Formula; Symmetry; Theory; Result
zinc tin nitride; Pmc21, No. 26; r2SCAN+rVV10; "ρ 6.59 g/cc; energy relative to the most stable decomposition products -103 meV/atom; E_coh 3.81 eV atom⁻¹"
Ag3 Cu3 P12 Pb1 Si6 Sn3; R3m, No. 160; r2SCAN meta-GGA; "ρ 4.98 g/cc; energy relative to the most stable decomposition products 50 meV/atom; E_coh 3.77 eV atom⁻¹"
Sb2 Sr1; P21/m, No. 11; vdW-DF-cx; "ρ 6.02 g/cc; energy relative to the most stable decomposition products -23 meV/atom; total density of states (TDOS) at E_F 0.22 per eV per atom"
Cs6 Ge6 Tl6 Zn1; R-3, No. 148; r2SCAN meta-GGA; "ρ 5.55 g/cc; energy relative to the most stable decomposition products 32 meV/atom; E_coh 2.36 eV atom⁻¹"